| Compound | Space group | System | Method | Remark | Result |
|---|---|---|---|---|---|
| 3C-SiC | F-43m | B on C's site next to B on Si's site, 3C polytype, charge -1, spin 1/2, about C3v symmetry, nucleus: B with 3 C at 1.70 Å, part of the defect, 2.06 Å from the atom with the most spin | DD-PBE0 on HSE06 geometries | - | ¹¹B Fermi contact term A_iso 11.0 MHz; dipolar hyperfine coupling T of ¹¹B (A∥ = a_iso + 2T) 17.0 MHz; nuclear quadrupole coupling constant of ¹¹B 1.85 MHz; local spin population from Voronoi analysis 0.213 electrons |
| HfSiO4 | I41/amd | B on Si's site next to Y on Hf's site, charge -1, spin 1/2, about Cs symmetry, nucleus: B with 4 O at 1.46 to 1.49 Å, part of the defect, 1.48 Å from the atom with the most spin | DD-PBE0 on HSE06 geometries | - | ¹¹B Fermi contact term A_iso -21.4 MHz; dipolar hyperfine coupling T of ¹¹B (A∥ = a_iso + 2T) -2.94 MHz; nuclear quadrupole coupling constant of ¹¹B 0.79 MHz; local spin population from Voronoi analysis -0.014 electrons |
| h-boron nitride | #194 | Si_{B}–H_{i}, at the measured lattice, charge +1, spin 1/2, about Cs symmetry, nucleus: B with 3 N at 1.42 to 1.47 Å, 2.65 Å from the atom with the most spin, mean of 2 alike | HSE06 hybrid DFT | this charge is never the stable one; in a test radical the isotropic part was over 25% off the all-electron value | ¹¹B Fermi contact term A_iso -1.02 MHz; dipolar hyperfine coupling T of ¹¹B (A∥ = a_iso + 2T) 0.65 MHz |
| wurtzite GaN | P63mc | B on Ga's site next to Mg on Ga's site, charge 0, spin 1/2, about C1 symmetry, nucleus: B with 3 N at 1.48 to 1.55 Å, part of the defect, 2.79 Å from the atom with the most spin | DD-PBE0 on HSE06 geometries | - | ¹¹B Fermi contact term A_iso -0.48 MHz; dipolar hyperfine coupling T of ¹¹B (A∥ = a_iso + 2T) 0.61 MHz; nuclear quadrupole coupling constant of ¹¹B 3.58 MHz; local spin population from Voronoi analysis -0.001 electrons |
| magnesium oxide | - | B_{Mg}–V_{Mg}, charge 0, spin 1/2, about Cs symmetry, nucleus: B with 3 O at 1.39 to 1.45 Å and 2 Mg at 2.40 Å, part of the defect, 3.34 Å from the atom with the most spin | r²SCAN on HSE06 geometries | HSE06, which gave the structure, may spread the hole too far; in a test radical the isotropic part was over 25% off the all-electron value | ¹¹B Fermi contact term A_iso -0.97 MHz; dipolar hyperfine coupling T of ¹¹B (A∥ = a_iso + 2T) 0.43 MHz |